DFT results

DFT-HSE06 run on low quartz (SiO2), pair made of a gallium-for-silicon substitution and interstitial sodium, most favourable atomic arrangement for each defect charge (remark: the supercell may bias an open shell's anisotropy; it may have changed its form; not checked against measurements) finished: E_form(ε_biax = +2%) − E_form(ε_biax = 0), (001) plane, q = +1, EF = EV = -173 meV